compound, space group, method, remark, formation energy [eV/atom]
ZrTiN2, P4/mmm, PBE, doubtful: it includes the strain energy of another functional's geometry, -1.66